Calculated properties

We ran optB88-vdW//rev-vdW-DF2 on the reaction of adsorbed Al(CH3)2 with adsorbed MoO2Cl2 to form adsorbed Al(CH3)2Cl and MoO2Cl on Mo(321) (remark: the same calculation in rev-vdW-DF2 missed its lab check; the barrier may be too low, as DFT didn't follow the whole path; a much lower path may exist) and found that its activation barrier from the separately adsorbed reactants is 1.86 eV. We ran rev-vdW-DF2 on the CH(a) + O(a) → OH(a) + C(a) step at the ruthenium (0001) surface (remark: this method missed its lab check) and found that its activation barrier from the separately adsorbed reactants is 1.91 eV. We ran r2SCAN+rVV10//rev-vdW-DF2 on the surface reaction of acac ligands with adsorbed CH3OH to adsorbed Hacac and CH3O on Ir(111) (Hacac: acetylacetone (enol), acac: acetylacetonate) (remark: the same calculation in rev-vdW-DF2 missed its lab check; the top lies below the separated reactants or products) and found that its activation barrier from the separately adsorbed reactants is 0.07 eV.